| compound | space group | case | functional | result |
|---|---|---|---|---|
| strontium chromium oxide (Sr2Cr3O8) | P-1 | (001) slab, Sr-terminated, with 4 O beneath | r2SCAN+U | Sr surface-atom displacement along the outward normal, referenced to the slab center -0.35 angstrom |
| ruthenium niobium sulfide (RuNb3S6) | P6322 | (10-10) slab, terminated by half a layer of Nb2S4, with RuNb2S4 beneath | r2SCAN meta-GGA | Nb surface-atom displacement along the outward normal, referenced to the slab center -0.28 angstrom |
| strontium monosulfide (SrS) | Pm-3m | (111) slab, terminated by half a layer of Sr, with S beneath | r2SCAN meta-GGA | Sr surface-atom displacement along the outward normal, referenced to the slab center -0.33 angstrom |
| magnesium mercury selenide (Mg3HgSe4) | Pmn21 | (010) slab, MgHgSe2-terminated, with Mg2Se2 beneath | r2SCAN+rVV10 | Se surface-atom displacement along the outward normal, referenced to the slab center 0.20 angstrom; Mg surface-atom displacement along the outward normal, referenced to the slab center -0.55 angstrom; Hg surface-atom displacement along the outward normal, referenced to the slab center -0.63 angstrom |
| barium tungsten oxide (BaWO4) | P21/c | (010) slab, terminated by half a layer of O, with half a layer of O, O, O, BaW, half a layer of O and O beneath | r2SCAN meta-GGA | O surface-atom displacement along the outward normal, referenced to the slab center -1.51 angstrom |
| CaPdBN(100) surface | P4/nmm | CaPdBN-terminated, with CaPdBN beneath | r2SCAN meta-GGA | Ca surface-atom displacement along the outward normal, referenced to the slab center -0.23 angstrom; Pd surface-atom displacement along the outward normal, referenced to the slab center 0.04 angstrom; B surface-atom displacement along the outward normal, referenced to the slab center -0.02 angstrom; N surface-atom displacement along the outward normal, referenced to the slab center -0.28 angstrom |
| Ni2FeSe4 | C2/m | (20-1) surface, ending in Se over Ni | r2SCAN meta-GGA | Se surface-atom displacement along the outward normal, referenced to the slab center 0.03 angstrom |
| magnesium metaniobate (MgNb2O6) | P42/mnm | (100) slab, terminated by 3 O, with MgNb2 beneath | r2SCAN meta-GGA | O surface-atom displacement along the outward normal, referenced to the slab center 0.08 angstrom |
| In2GeTe(001) surface | I-42d | terminated by half a layer of In, with GeTe beneath | r2SCAN+rVV10 | In surface-atom displacement along the outward normal, referenced to the slab center -1.31 angstrom |
| BaIrZnGa2 | P4/mmm | (100) surface, ending in half a plane of BaGa over IrZnGa | r2SCAN meta-GGA | Ba surface-atom displacement along the outward normal, referenced to the slab center 0.01 angstrom; Ga surface-atom displacement along the outward normal, referenced to the slab center 0.01 angstrom |
| C7H6NNaO3S2(011) surface | P212121 | H-terminated, with O (out of NaCHO2N), CH, O, S (out of CS), half a layer of C2H4, C (out of CS), C2HO, NaCHON (out of NaCHO2N), C and C2H2S beneath | r2SCAN+rVV10 | H surface-atom displacement along the outward normal, referenced to the slab center -0.02 angstrom |
| lanthanum palladium phosphide (LaPdP) | P63/mmc | (10-10) slab, terminated by half a layer of La, with PdP beneath | r2SCAN meta-GGA | La surface-atom displacement along the outward normal, referenced to the slab center -0.38 angstrom |
| L12 ScPd3(111) surface | Pm-3m | ScPd3-terminated, with ScPd3 beneath | r2SCAN meta-GGA | Sc surface-atom displacement along the outward normal, referenced to the slab center -0.13 angstrom; Pd surface-atom displacement along the outward normal, referenced to the slab center -0.02 angstrom |
| potassium sodium aluminum phosphide (K2NaAlP2) | Ibam | (011) slab, P-terminated, with K beneath | r2SCAN+rVV10 | P surface-atom displacement along the outward normal, referenced to the slab center -0.22 angstrom |
| Nb2Mn3Ni intermetallic | P63/mmc | (0001) slab, terminated by half a layer of Ni, with Nb beneath | r2SCAN meta-GGA | Ni surface-atom displacement along the outward normal, referenced to the slab center -0.18 angstrom |
| orthorhombic KCdF3 | Pnma | (001) surface, ending in 2 F over F | r2SCAN meta-GGA | F surface-atom displacement along the outward normal, referenced to the slab center -0.30 angstrom |
| BaSr2AlO4F(101) surface | I4/mcm | terminated by half a layer of O2F, with Sr, O, BaAl, O, Sr, O2F and Sr beneath | r2SCAN meta-GGA | O surface-atom displacement along the outward normal, referenced to the slab center -0.40 angstrom; F surface-atom displacement along the outward normal, referenced to the slab center -0.15 angstrom |
| Zr3In intermetallic | Pm-3m | (110) slab, terminated by half a layer of ZrIn, with 2 Zr beneath | r2SCAN meta-GGA | Zr surface-atom displacement along the outward normal, referenced to the slab center -0.19 angstrom; In surface-atom displacement along the outward normal, referenced to the slab center -0.01 angstrom |
| La3In5 intermetallic | Cmcm | (111) slab, In-terminated, with In and La beneath | r2SCAN meta-GGA | In surface-atom displacement along the outward normal, referenced to the slab center -0.21 angstrom |
| lanthanum rhodium silicide (LaRh3Si2) | P6/mmm | (11-21) slab, terminated by half a layer of Rh, with LaRh2Si2 beneath | r2SCAN meta-GGA | Rh surface-atom displacement along the outward normal, referenced to the slab center -0.44 angstrom |
| Rb2Ag(SCN)3(010) surface | P21/c | Rb-terminated, with N beneath | r2SCAN meta-GGA | Rb surface-atom displacement along the outward normal, referenced to the slab center -0.42 angstrom |
| MnIr2Te6 | C2/m | (100) surface, ending in Te over Ir | r2SCAN meta-GGA | Te surface-atom displacement along the outward normal, referenced to the slab center -0.12 angstrom |
| B1 zirconium(IV) carbide(110) surface | - | terminated by half a layer of ZrC, with ZrC beneath | r2SCAN meta-GGA | C surface-atom displacement along the outward normal, referenced to the slab center -0.19 angstrom; Zr surface-atom displacement along the outward normal, referenced to the slab center -0.20 angstrom |
| Ti5TaC4 | C2/m | (20-1) surface, ending in half a plane of Ti over Ti and 2 C | r2SCAN meta-GGA | Ti surface-atom displacement along the outward normal, referenced to the slab center -0.39 angstrom |
| yttrium scandium oxide (YSc3O) | P21/c | (100) slab, Y-terminated, with Sc beneath | r2SCAN meta-GGA | Y surface-atom displacement along the outward normal, referenced to the slab center -0.06 angstrom |
| rock-salt ScN | Fm-3m | (100) surface, ending in ScN over ScN | r2SCAN meta-GGA | Sc surface-atom displacement along the outward normal, referenced to the slab center -0.06 angstrom; N surface-atom displacement along the outward normal, referenced to the slab center -0.06 angstrom |
| cesium thulium zinc telluride (CsTmZnTe3) | Cmcm | (001) slab, terminated by half a layer of CsZnTe, with Te beneath | r2SCAN+rVV10 | Zn surface-atom displacement along the outward normal, referenced to the slab center -0.40 angstrom; Cs surface-atom displacement along the outward normal, referenced to the slab center -0.42 angstrom; Te surface-atom displacement along the outward normal, referenced to the slab center 0.21 angstrom |
| MoSeS | P-3m1 | (0001) surface, ending in Se over Mo | r2SCAN+rVV10 | Se surface-atom displacement along the outward normal, referenced to the slab center 0.00 angstrom |
| triple perovskite barium nickel niobate(01-12) surface | - | terminated by half a layer of O, with Ba beneath | r2SCAN+U | O surface-atom displacement along the outward normal, referenced to the slab center 0.39 angstrom |
| tetragonal hafnium(IV) oxide(101) surface | - | O-terminated, with O and 2 Hf beneath | r2SCAN meta-GGA | O surface-atom displacement along the outward normal, referenced to the slab center 0.01 angstrom |
| LaCrO3 | Pm-3m | (210) surface, ending in half a plane of LaO over CrO2 | r2SCAN+U | O surface-atom displacement along the outward normal, referenced to the slab center -0.40 angstrom; La surface-atom displacement along the outward normal, referenced to the slab center -0.32 angstrom |
| jadeite (NaAlSi2O6) | C2/c | (11-1) surface, ending in NaO over SiO | r2SCAN meta-GGA | O surface-atom displacement along the outward normal, referenced to the slab center -0.08 angstrom; Na surface-atom displacement along the outward normal, referenced to the slab center 0.24 angstrom |